DFT results

trigonal ZrSiC2 (space group P3m1) | revTPSS | hole mass (harmonic mean over directions) 0.285 m_e
Li2ZnSnS4 (space group Pc) | PBEsol+U | hole mass (harmonic mean over directions) 0.742 m_e